First-principles data

With DFT (r2SCAN), we obtain for the (101) face of LuNiC2 (lutetium nickel carbide) in No. 38 (non-spin-polarized) a surface energy of 1.87 J/m2. With the RPA on formation and cohesion (on r2SCAN's orbitals), we obtain for ordered BeSiAs1.5P0.5 in No. 5 (remark: from grey As) a formation energy by the RPA of -0.35 eV per atom. With r2SCAN+rVV10, we obtain for LaCF in No. 12 a formation energy of -2.24 eV/atom. Calculations on ilmenite LN with hybrid DFT (HSE06) yield a calculated least direct gap of 5.50 eV. Experiment gives LiNbO3 (R3c) a smallest direct gap of 3.8 eV (single crystal, optical absorption). With DFT (r2SCAN), we obtain for TlCuSe2 in I-42d a relative energy of the α-NaFeO2-type form of 111 meV per atom. Calculations on ZnGaAsS in No. 160 with DFT (r2SCAN) yield a formation energy of -0.68 eV/atom. Calculations on Sr2La2O5 (strontium lanthanum oxide) in No. 63 with DFT (r2SCAN) yield a formation energy of -3.31 eV/atom. Calculations on zincochromite (zinc chromite) with DFT (r2SCAN) yield a bulk modulus of 200 GPa, a shear modulus of 76 GPa and a Young's modulus of 203 GPa. In experiments on it, the bulk modulus is 183.1 GPa (spinel).